Simulation summary

Formula & Space group & System & Functional & Remark & Result & measured \\
\hline
B-Ta2O5 & C2/c & Pt on Ta's site & HSE06 & further charges may be stable & (2+/0) defect level above the top of the valence band 0.75 eV; (2+/0) defect level below the bottom of the conduction band 3.95 eV; (0/-) defect level above the top of the valence band 1.43 eV; (0/-) defect level below the bottom of the conduction band 3.27 eV; (-/2-) defect level above the top of the valence band 3.66 eV; (-/2-) defect level below the bottom of the conduction band 1.05 eV & - \\
orthorhombic CdZn$_{4}$Se$_{4}$S & Imm2 & (010) slab, top layer Zn, then Se, Se, Zn and CdS & r2SCAN & - & mean tensile surface stress (τ$_{11}$ + τ$_{22}$)/2 0.1 N/m & - \\
Cd2B2O5 & P-1 & Li on Cd's site, site 2i at 0.23 0.35 0.09 & r2SCAN with HSE06 band edges & further charges may be stable & number of unpaired electrons in the 0 charge state 1; number of unpaired electrons in the -1 charge state 0.00 & - \\
hexagonal caesium nickel chloride & P6$_{3}$/mmc & (21$\bar{3}$0) slab, top layer Cl, then Cl, Cs and Cl & r2SCAN+U+rVV10 & - & E$_{SS}$ − E$_{V}$ (filled surface states) 0.67 eV; E$_{CBM}$ − E$_{SS}$ (lowest unoccupied surface state) 0.14 eV; mean tensile surface stress (τ$_{11}$ + τ$_{22}$)/2 -0.1 N/m & - \\
monoclinic SrCuInS$_{3}$ & P2$_{1}$/m & F substituting for S (FS), site 2e, (x, y, z) = (0.56, 0.25, 0.84), μ limit with the lowest defect E$_{form}$ & r2SCAN with HSE06 band edges & - & formation energy at the VBM for charge state +1 0.42 eV; formation energy at the VBM for charge state -1 3.20 eV; formation energy at the VBM for charge state -2 4.88 eV; formation energy at the VBM for charge state -3 6.51 eV & - \\
β-dizinc pyrophosphate & - & - & r2SCAN & - & formation energy relative to the convex hull 10 meV per atom; atomisation energy per atom 4.87 eV per atom; volumetric mass density 4.28 g/cm^3 & Zn2P2O7 (α, C2/c): density = 4.13 g/cm³ (single crystal, X-ray density, X-ray diffraction) \\
wakefieldite (yttrium vanadate) & - & neutral missing vanadium atom (Va$_\text{V}$), vanadium chemical potential at its upper limit & r2SCAN & - & unrelaxed E$_{form}$ 17.44 eV; ΔM$_{tot}$ 1 μ_B & - \\
triclinic Nb$_{2}$Se$_{9}$ & P$\bar{1}$ & missing Se atom (VSe), crystallographic site 2i, (x, y, z) = (0.23, 0.43, 0.09) & HSE06 & further charges may be stable; From another starting structure this defect rearranged the whole cell, so a lower form exists, its energies are upper limits, and its levels may be wrong & (+/0) defect level above the top of the valence band 0.41 eV; (+/0) defect level below the bottom of the conduction band 1.07 eV; (0/2-) defect level above the top of the valence band 1.20 eV; (0/2-) defect level below the bottom of the conduction band 0.28 eV & - \\
B2 YRh & Pm-3m & (110) surface, ending in YRh over YRh & r2SCAN & - & outward displacement of the outermost Y atoms relative to the slab centre 0.06 Å; outward displacement of the outermost Rh atoms relative to the slab centre -0.21 Å & - \\
Cu2InBSe4 & I-4 & In on Cu's site, site 2c at 0 0.5 0.25 & r2SCAN with HSE06 band edges & - & emission linewidth at 300 K for hole capture by the +1 charge state 0.30 eV & - \\
tetragonal calcium wolframate & I4$_{1}$/a & neutral missing Ca atom (VCa), calcium chemical potential at its upper limit & r2SCAN & - & formation energy E$_{f}$ 11.70 eV & - \\
2H-tungsten(IV) selenide & - & complex of Ta substituting for W and a missing W atom (TaW–VW) & r2SCAN & - & (0/-) defect level above the top of the valence band 0.19 eV; (-/2-) defect level above the top of the valence band 0.68 eV & - \\